Q: What does r2SCAN meta-GGA give for the neutral Cs vacancy in SnCu<sub>3</sub>Cs<sub>2</sub>F<sub>12</sub> (R-3m, No. 166) (36-atom simulation cell, with respect to the elemental phases) (remark: not the ground state)?
A: The formation energy E<sub>f</sub> is 5.59 eV.

Q: What does MS-PBEl give for the (11-20) surface of RuNb<sub>2</sub> (P-3m1, No. 164) (slab thickness = 6.7 Å) (remark: doubtful: it includes the strain energy of another functional's geometry)?
A: The surface energy per unit area is 2.56 J/m^2.